When hexagonal Ba5Ga5Sn (space group #187) (+3.6% biaxial strain in the (0001) plane, other dimensions held) is calculated with PBEsol, the D(E) averaged from about 0.4 eV below to about 0.4 eV above EF is 0.443 states/eV per atom, the energy difference ΔE with respect to the unstrained lattice is 17.37 meV per atom and the average in-plane stress (σxx + σyy)/2 (tensile > 0) is 2.210 GPa.

When tetragonal Sm2CrMoO8 (space group #119) (+1.5% uniaxial strain along [001]) is calculated with r2SCAN, the D(E) averaged from about 0.4 eV below to about 0.4 eV above EF is 0.643 states/eV per atom, the spin polarization near the Fermi level is 96.86 % and the maximum site-projected spin moment is 5.099 μB.

When HfSnTe4 (space group P-3m1) (at 8 GPa) is calculated with LDA, the D(E) averaged from about 0.4 eV below to about 0.4 eV above EF is 0.416 states/eV per atom.

We ran r2SCAN on Sc2Co3Al (space group P63/mmc) (on the lattice of Sc2Co3In) and found that its D(E) averaged from about 0.4 eV below to about 0.4 eV above EF is 0.704 states/eV per atom, its spin polarization near the Fermi level is -23.66 %, its Hill-averaged shear modulus GH is 32.02 GPa, its Hill-averaged Young's modulus is 85.09 GPa, its elastic modulus C11 is 190.4 GPa and its elastic modulus C12 is 57.50 GPa.

We ran r2SCAN on tetragonal CsRbAg2Br6 (space group #119) (remark: doubtful: the cells may differ in a second way, such as a distortion that only some of them made, so their differences needn't come from the stated change) and found that its D(E) averaged from about 0.4 eV below to about 0.4 eV above EF is 0.246 states/eV per atom.

When monoclinic Y5HfN6 (space group #12) is calculated with optB86b-vdW, the D(E) averaged from about 0.4 eV below to about 0.4 eV above EF is 0.125 states/eV per atom.

We ran r2SCAN on orthorhombic NbSnSi6C4Ge4 (space group #38) and found that its D(E) averaged from about 0.4 eV below to about 0.4 eV above EF is 0.335 states/eV per atom.

When trigonal Sr3Ta2TiO9 (space group #164) (-2.4% uniaxial strain along [11-20]) is calculated with PBEsol, the D(E) averaged from about 0.4 eV below to about 0.4 eV above EF is 0.217 states/eV per atom, the energy difference ΔE with respect to the unstrained lattice is 5.356 meV per atom and the σ_uniaxial (tensile > 0) is -5.489 GPa.

We ran r2SCAN on Cr3WB4 (space group Pc) and found that its D(E) averaged from about 0.4 eV below to about 0.4 eV above EF is 0.535 states/eV per atom.

When trigonal Si6C5Sn (space group #156) (at 1.5 GPa) is calculated with vdW-DF-C09, the D(E) averaged from about 0.4 eV below to about 0.4 eV above EF is 0.245 states/eV per atom.

We ran HSE06 on cubic CrRh3 (space group #221) (spins tetrahedral) and found that its D(E) averaged from about 0.4 eV below to about 0.4 eV above EF is 0.718 states/eV per atom and its maximum site-projected spin moment is 2.947 μB.

When rhombohedral MnCo4Te6 (space group #148) (-3% biaxial strain in the (0001) plane) is calculated with PBEsol (remark: not the ground state), the D(E) averaged from about 0.4 eV below to about 0.4 eV above EF is 0.805 states/eV per atom, the spin polarization near the Fermi level is -10.55 %, the maximum site-projected spin moment is 2.761 μB and the average in-plane stress (σxx + σyy)/2 (tensile > 0) is -4.404 GPa.

When orthorhombic Y8C2BiPb3 (space group #38) (+1.6% biaxial strain in the (001) plane, other dimensions held) is calculated with r2SCAN+rVV10, the D(E) averaged from about 0.4 eV below to about 0.4 eV above EF is 0.430 states/eV per atom.

When trigonal Ta2TiSi2C5 (space group #156) (P3m1 order with 40% unlike pairs) is calculated with HSE06, the D(E) averaged from about 0.4 eV below to about 0.4 eV above EF is 0.161 states/eV per atom.

We ran PBEsol on cubic plutonium dodecaboride (space group #225) (+1% uniaxial strain along [001]) and found that its D(E) averaged from about 0.4 eV below to about 0.4 eV above EF is 0.261 states/eV per atom, its spin polarization near the Fermi level is 31.15 %, its maximum site-projected spin moment is 3.994 μB, its energy difference ΔE with respect to the unstrained lattice is 1.075 meV per atom and its σ_uniaxial (tensile > 0) is 4.248 GPa.

When orthorhombic Fe2Au5Si (space group #55) is calculated with HISS (remark: not the ground state), the D(E) averaged from about 0.4 eV below to about 0.4 eV above EF is 0.261 states/eV per atom, the spin polarization near the Fermi level is -12.47 % and the maximum site-projected spin moment is 3.166 μB.